DFT results

Task: estimate the DFT (PBEsol) result for InBPAs (P3m1) (remark: without LO-TO splitting).
Answer: highest Γ-point phonon frequency 691 1/cm